Simulation summary

The (001) surface of Hf2Ti2N3 (space group C2/m) (15.2 Å film) was studied in optB88-vdW, where its computed energy gap equals 0.0 eV.
Within HSE06, the Co$_2$PdSi$_2$ (100) surface (space group P4/mbm) (13.2-Å-thick slab) (remark: doubtful: the cells may be in different spin or electronic states, so their differences needn't come from the stated change) is found to have a work function of 4.5 eV.
Within r2SCAN+SOC, the (010) surface of Ta2Pd (space group Fmmm) (12.8 Å film) is found to have a mean density of states in a window of roughly ±0.2 eV centred on E$_F$ of 0.822 states/eV per atom.
Within PBEsol, the Zr$_2$CuSi$_4$ (001) surface (space group Cmcm) (9.2-Å-thick slab) is found to have a γ$_{surf}$ of 2.0 J/m2.
Within SOGGA, the NbAu$_2$ (001) surface (space group Cmcm) (7.2-Å-thick slab) is found to have a work function of 4.9 eV.
Within TASK, ordered BiSbS$_{1.5}$Te$_{1.5}$ (space group Pm) is found to have a hole effective mass m$_h$* harmonically averaged over directions of 0.235 m_e.
the Pt$_5$Sn (010) surface (space group Cmmm) (11.9-Å-thick slab) was studied in r2SCAN, where its mean density of states in a window of roughly ±0.2 eV centred on E$_F$ equals 0.780 states/eV per atom.
The Ga$_{In}$ defect in InAl$_5$As$_6$ (space group C2) (substituted fraction x = 1/4) was studied in SevenNet-0 (machine-learned potential), where its substitution energy E$_{sub}$ equals -0.3 eV.